Computed values

Fe3O5 [C2/c, no. 15] by r²SCAN+U -> volume 10.3 Å³ per atom